Simulation summary

WC gives TaRuNiAl in F-43m, no. 216 an average band velocity magnitude at E_F of 3.200 10⁵ m/s.
r²SCAN+SOC gives PdAg3 in I4/mmm (remark: doubtful) an average band velocity magnitude at E_F of 10.97 10⁵ m/s.